Calculated properties

According to DFT-HSE06, Pb2Hg3S4Se (R3m) has a calculated E_gap of 0.56 eV.